Simulation summary

Within HSE06 hybrid DFT, tetragonal Ag3Al4Ti (P4/mmm, #123) is found to have a DOS near EF (about ±0.2 eV) of 0.293 states/eV per atom.